amorphous InGaZnO4 generated with a cooling rate of 3 K/ps, O atom (bonded to 2 In, 1 Ga and 1 Zn; 2.83 Å from the defect) at an O vacancy holding one H (charge +1; as H on metal; the missing O was bonded to 1 In and 2 Ga; nearest metals Ga at 1.5 Å, Ga at 2.0 Å, In at 2.5 Å, In at 3.2 Å and Ga at 3.6 Å); HSE06 on r2SCAN geometries (remark: such values missed their lab check; a learned potential made the glass; includes a lasting rearrangement of the glass; the sign means little, as η is near 1); ¹⁷O C_Q: 2.41 MHz